DFT results

Within DFT (r2SCAN), Na2YBiS4 (P2/m) is found to have a V/N of 23.3 A^3/atom.